Computed values

| Compound | Space group | Method | Result |
|---|---|---|---|
| Au₆CuPd₂ | C2/m | DFT-r2SCAN | quadrupole coupling size (Cu) 2.64 MHz; highest NQR line (Cu) 1.33 MHz |
| NiV2F12 | P-1 | r2SCAN+U+rVV10 | quadrupole coupling size (V) 1.06 MHz; highest NQR line (V) 0.225 MHz |